Simulation summary

When Ag2HCl (R-3m, #166) is calculated with r²SCAN, the CBM effective mass is 0.16 m_0. When GaAlAsSb (R3m) is calculated with GGA-PBE (remark: doubtful: the gap is so narrow that the bands may be inverted), the CBM effective mass is 0.05 m_0. We ran DFT-LDA on Zn2SnSiO6 (R3, #146) (+3% biaxial strain in the (11-20) plane, other dimensions held) and found that its CBM effective mass is 0.23 m_0. When ScTlS2 (P63/mmc) (+1.8% shear strain between [0001] and [1-100]) is calculated with DFT-LDA (remark: doubtful), the CBM effective mass is 0.87 m_0. We ran GGA-PBEsol on ScGaAl2O6 (R3, #146) (+1% uniaxial strain along [0001]) and found that its CBM effective mass is 0.45 m_0. We ran SCAN on ordered GaP0.75As0.25 (Cm, #8) and found that its CBM effective mass is 0.11 m_0. We ran GGA-PBEsol on T2-MgAl2C2 (-1.6% biaxial strain in the (11-20) plane) and found that its CBM effective mass is 0.36 m_0. When LaYSc2O6 (Pm, #6) (at 4.5 GPa) is calculated with WC, the CBM effective mass is 1.02 m_0. We ran TPSS on SrHF (strontium hydride fluoride) (F-43m, #216) (remark: doubtful) and found that its CBM effective mass is 2.65 m_0. We ran r²SCAN on ZnCd2WN4 (Pc, #7) and found that its CBM effective mass is 0.76 m_0. We ran GGA-PBEsol on Sc3TaO7 (C2221) (+1.6% biaxial strain in the (010) plane, other dimensions held) and found that its CBM effective mass is 1.40 m_0. When C3Si2 (R3m, #160) (+1.5% biaxial strain in the (0001) plane, other dimensions held) is calculated with r²SCAN, the CBM effective mass is 0.42 m_0. When Sn2HfS6 (P-3m1) is calculated with GLLB-SC, the CBM effective mass is 0.53 m_0. We ran WC on Ca2HfSnO6 (Amm2) and found that its CBM effective mass is 0.37 m_0. When K2PtBr6 (Fm-3m) (at 2 GPa) is calculated with DFT-LDA, the CBM effective mass is 0.30 m_0. We ran GGA-PBE on LaBiAl2O6 (P42/mcm, #132) and found that its CBM effective mass is 0.47 m_0.